PBEsol run on PdCuGa2 (space group P4/mmm) finished: lowest Γ-point phonon frequency excluding acoustic modes (imaginary reported as negative) = 74.77 cm-1
r2SCAN run on Y2Cu3In (space group Cm) finished: electronic DOS in a window of about ±0.2 eV centered on the Fermi energy = 0.550 states/eV per atom, directionally averaged bare plasma frequency = 3.559 eV, mean ρ_0 × λ over crystal directions = 16.90 10⁻¹⁶ Ω m²
GFN1-xTB (tight binding) run on Sn6SiC (space group P3m1) finished: lowest Γ-point phonon frequency excluding acoustic modes (imaginary reported as negative) = -35.51 cm-1
r2SCAN run on PtPbPO6 (space group P312), on the lattice of PtPbAsO6 (remark: without LO-TO splitting) finished: maximum zone-center phonon frequency (no LO-TO splitting) = 706 cm-1